Computed values

compound & space group & system & functional & remark & result \\
\hline
bare β-Ga2O3(010) & - & Si atom (in SiH2; bonded to 2 H, and to 2 O of the surface) of reacted SiH2I2 (split into SiH2 (on O) and 2 × I (on Ga)), coverage 0.73 per nm² & HSE06 ΔSCF on r²SCAN+rVV10 geometries & not checked against measurements; the surface is metastable, as it has a lower form; other products may be lower & Si 2p3/2 XPS chemical shift vs. Si bonded to 2 H and 2 I in SiH2I2 vapor 0.03 eV \\
bare TiN (100) substrate & - & Cl atom (in Cl3Si; bonded to Si; one of 2 alike) of the adsorbed product of the step Si2Cl6 → SiCl3* + SiCl3* (SiCl3 = trichlorosilyl), θ = 0.86 nm⁻² & PBEsol ΔSCF on r²SCAN+rVV10 geometries & its lab check passed, but had no case like this; the product may have lower forms; a charge-transfer final state, so the main line may lie higher & Cl 2p3/2 binding energy (referenced to the Fermi level, calibrated to one measured line) 199.77 eV \\
fluorinated bixbyite In2O3(111), with 3.4 bridging F per nm² & - & surface In atom (bonded to 4 O, and to F of the adsorbate; 1.2 Å below the adsorbate-free surface's top heavy atom) beside reacted MoF6 (split into F5MoO (with O from the slab, on In) and F (on In)), coverage 0.56 per nm² & PBEsol ΔSCF on r²SCAN+rVV10 geometries & its lab check passed, but had no case like this; its calibration, in a metal, may not carry over; other products may be lower & In 3d5/2 core-level binding energy (CLBE, from the surface's pre-adsorption vacuum level, aligned to one measured peak) 450.14 eV \\
InGaZnO4 & - & recoiling O atom, layered, Ga/Zn-ordered structure, axes b < a < c, bonded to 3 In and 1 Zn, 182-atom cell at 0 K, kicked along [-0.12 -1 0.98], 48° from pointing at a bonded neighbour, on a line that passes 0.6 Å from the Ga atom 4.5 Å ahead, one trajectory after a recoil of 15.7 eV & r²SCAN & not checked against measurements & excess energy of the relaxed damaged cell over the undamaged cell 6.02 eV \\
substitutional magnesium on an tungsten site in a-Ta40W35Si25 & - & site average & r²SCAN & not checked against measurements; a learned potential made the glass; only 1 site gave a value; sites were chosen for an easy hop of the host's atom & binding energy to a neighboring W vacancy (positive = attractive) -0.10 eV; ΔE‡ for the hop into a neighboring W vacancy 1.53 eV; ΔQ relative to W self-diffusion (ΔE_m − E_b, vacancy mechanism, E_b > 0 for attraction) -1.14 eV \\
ZrSi2 & No. 63 & Cl randomly substituted for Si, defect-to-lattice-site ratio 5.9:100, corresponding to 9% of the silicon positions & PBEsol & - & D_calc 4.93 g/cm³; (V − V_perfect)/V_perfect at equal number of lattice sites (uncertainty ≥ 0.5 pp) 2.3 % \\
β-Si3N4(0001) with 6.0 NH2 and 6.0 NH per nm² & - & band of the Si-N stretch of NH2 bonded to Si (mixed with the motion of the slab's own bonds; 7 modes per cell) at the reacting site before the step N-H* + MoF6 → N-MoF5* + HF, 1.5 nm² cell & r²SCAN+rVV10 & such values missed their lab check in r2SCAN+rVV10; other bonds also changed, which the equation doesn't show & position of the band's lowest-lying mode in the harmonic approximation 824 cm⁻¹; ν̃_harm of the band's highest-wavenumber component 851 cm⁻¹; ω_harm for an E-field along the surface normal 851 cm⁻¹; harmonic IR band position for light polarized parallel to the surface 831 cm⁻¹ \\
ordered Ga0.25Al0.75P & No. 215 & Br dopant on a P site (BrP), ordered structure, atoms exchanged with the bulk elements & HSE06 & not checked against measurements & defect formation energy at mid-gap 1.27 eV; thermodynamically stable charge state at E_F = E_VBM + E_g/2 2 e; formation energy at the VBM for charge state +2 -1.03 eV; formation energy at the VBM for charge state +1 0.76 eV; formation energy at the VBM for charge state 0 2.62 eV \\
C substituted for Si at the Σ3 (111)[1-10] STGB in cubic fluorite-type NiSi2 & - & replacing the least crowded silicon atom, one solute atom for every 0.88 nm² & r²SCAN & not checked against measurements & segregation energy from its most stable form, off the lattice sites beside an empty Si site, in bulk NiSi2 (negative if bound) -0.05 eV \\
bilayer of SnSSe (Se-Sn-S from the bottom) on GaSe with its upper layer shifted 7/12 of the cell's long diagonal from AbbA AcB stacking & - & stacking letters from the bottom up, uppercase anions and lowercase cations, common strained lattice, AbbA BaC at a shift of 1/3 & r²SCAN+rVV10 & not checked against measurements & energy difference from the AbbA BaC stacking order 8.62 meV per unit cell; vertical distance between the nearest atomic planes of adjacent layers 3.310 Å; dipole potential step (upper vacuum relative to lower vacuum) -337.9 mV \\
CHC on Ni-terminated δ-Ni2Si(100) (b < a < c setting) with 19.1 Si nm⁻² preadsorbed & - & slab cell with a surface area of 1.05 nm² & rev-vdW-DF2 & the surface itself rearranges; the layer rearranges into a lower form than its reference; an adsorbed state may be short-lived & q_ads (Bader) -2.90 e; adsorbate-induced work function change -0.09 eV; highest harmonic vibrational frequency of the adsorbate 2935 cm⁻¹ \\
amorphous oxide of Ga and Zn in the atomic ratio 5:1 & - & Zn atom (neighbours O at 1.89, 2.09 and 2.11 Å; H at 1.67 Å; nearest metal Ga at 2.70 Å; 1.67 Å from the defect) at an O vacancy holding one H (charge -1; as H on metal; the missing O was bonded to 2 Ga and 1 Zn; nearest metals Ga at 1.4 Å, Ga at 1.8 Å, Zn at 2.8 Å, Ga at 3.2 Å and Ga at 3.3 Å) & r²SCAN & such values missed their lab check; a learned potential made the glass; metals trap two of the electrons & QCC C_Q for Zn-67 -26.5 MHz; EFG tensor asymmetry 0.24 \\
monoclinic ZrO2 & - & Si-O pair (Si_Zr–O_i), charge -1, spin 1/2, about C1 symmetry, nucleus: O with 4 Zr at 2.15 to 2.26 Å and 1 O at 2.37 Å, 3.95 Å from the atom with the most spin & r²SCAN on HSE06 geometries & this charge is never the stable one & ¹⁷O quadrupole coupling constant 1.25 MHz; atomic spin population (Voronoi partitioning) 0.017 electrons \\
the reaction CH3OH* + Cl* → CH3O* + HCl* on Mo(110) precovered with 5.3 Cl per nm² & - & 1.12 nm² cell & harmonic transition-state theory on r²SCAN+rVV10//rev-vdW-DF2 & the same calculation in rev-vdW-DF2 missed its lab check on clean surfaces' barriers; the layer rearranges into a higher form than its reference, and a lower one may exist & log10(k_f/s⁻¹) at 200 °C, per site at unit coverages 4.1; log10(k_f/s⁻¹) at 300 °C, per site at unit coverages 5.7; log10(k_f/s⁻¹) at 400 °C, per site at unit coverages 6.9 \\
one Cl guest atom on suspended monolayer graphene with a V_2 vacancy in which the 4 rim carbons are replaced by O & - & - & transition-state theory on HSE06-D3(BJ) on r²SCAN+rVV10 geometries & not checked against measurements; bonds of the sheet break open; the atom probably desorbs more easily than it passes; rough, by a factor of ten or more; no tunnelling & log10 of the rate constant in s⁻¹ for crossing the barrier through the sheet from the landing site at 25 °C -33.4; log10 of the rate constant in s⁻¹ for crossing the barrier through the sheet from the landing site at 400 °C -8.1 \\
GaP & - & Cu dopant on a Ga site (CuGa), charge 0, spin 1, about C3v symmetry, nucleus: Ga with 4 P at 2.36 to 2.38 Å, 3.81 Å from the atom with the most spin, mean of 6 alike & DD-PBE0 on HSE06 geometries & sensitive to the k-mesh & atomic spin population (Voronoi partitioning) 0.015 electrons \\
reaction Al(N(CH3)2)3* → Al(N(CH3)2)2* + N(CH3)2* on Al-terminated RuAl(100) precovered with 1.9 Me-amd per nm² & - & 1.61 nm² cell, Me-amd: N,N'-dimethylacetamidinate & optB88-vdW//rev-vdW-DF2 & the same calculation in rev-vdW-DF2 missed its lab check on clean surfaces' barriers & transition-state energy relative to the adsorbed reactant 0.81 eV; transition-state energy referenced to the vapour-phase reactant -2.04 eV; ΔΔE_TS (covered − clean, each vs. gas phase) 0.23 eV \\
the gas-phase ligand exchange ScCl3 + Ga(CH3)3 → Sc(CH3)Cl2 + Ga(CH3)2Cl & - & - & r²SCAN-D4//ωB97X-D3(BJ) & not checked against measurements & Δ_rH(298 K) 67.8 kJ/mol \\
Al(N(CH3)2)2(dmap) adsorbed on Al-terminated Ni2Al3(10-11) & - & dmap: 1-dimethylamino-2-propoxide & RPBE//rev-vdW-DF2 & the same calculation in rev-vdW-DF2 missed its lab check on binding energies & G_ads (harmonic), 10 Pa, 200 °C 0.57 eV; G_ads (harmonic), 10 Pa, 300 °C 0.91 eV; G_ads (harmonic), 10 Pa, 400 °C 1.24 eV \\
the reactant complex of the gas-phase protolysis In(CH3)2F + HF → In(CH3)F2 + CH4 & - & singlet & PW6B95-D3(BJ)//ωB97X-D3(BJ) & not checked against measurements & 298 K enthalpy referenced to the isolated reactants -65.5 kJ/mol \\
monoclinic HfO2 & No. 14 & Ti-Y pair (TiHf–YHf), minimum-energy configuration at every charge state & DD-r²SCAN & the pair may not be bound; not checked against measurements & relaxation volume in charge state -2 with the Fermi level at the valence band maximum 7.9 Å3; ΔV_rel (q = -2, E_F = E_C) 5.4 Å3 \\
amorphous oxide with a metal composition of In:Ga:Zn = 3:2:1 & - & random O atom, pristine & r²SCAN with half a core hole & such values missed their lab check; a learned potential made the glass & site-averaged O K-edge XANES onset energy (64 sites, 0.25 Mb cross-section criterion, 1 eV broadening, energy scale aligned with the measured ZnO peak) 531.88 eV; O K-edge XANES onset energy (minimum across 64 sites, 0.25 Mb cross-section criterion, 1 eV broadening, energy scale aligned with the measured ZnO peak) 530.58 eV; upper end of the range of oxygen K-edge onsets across 64 sites (defined at 0.25 Mb, 1 eV spectral broadening, energy axis calibrated with the measured ZnO peak) 532.86 eV; O K-edge onset std. dev. (1σ, 64 sites) 0.52 eV; mean O K-edge absorption threshold energy over the 16 sites coordinated to 2 In and 1 Ga (defined at 0.25 Mb, 1 eV broadening, energy axis calibrated on the measured ZnO peak) 531.78 eV; mean O K-edge absorption threshold energy over the 6 sites coordinated to 2 In and 2 Ga (defined at 0.25 Mb, 1 eV broadening, energy axis calibrated on the measured ZnO peak) 532.24 eV \\
CuCl2(001) & - & reaction Cu(PF3)* + 2 Cl* → Cu vacancy + CuCl2(PF3)(g) at a top Cu atom (originally bonded to 4 Cl), 1.67 nm² cell & rev-vdW-DF2//r²SCAN+rVV10 & not checked against measurements; a lower magnetic state may exist; a state may be metastable; its electronic state is in doubt & etch product desorption energy 1.85 eV \\
rutile (TiO2) & - & F-F pair (FO–FO), charge +1, spin 1/2, about C1 symmetry, nucleus: O with 3 Ti at 1.86 to 2.02 Å, 2.02 Å from the atom with the most spin & r²SCAN on HSE06 geometries & this charge is never the stable one; the sign means little, as η is near 1 & ¹⁷O quadrupole coupling constant 1.12 MHz \\